Computed values

TlAuCl2 (I4/mcm) by HSE06 → calculated Eg 1.9 eV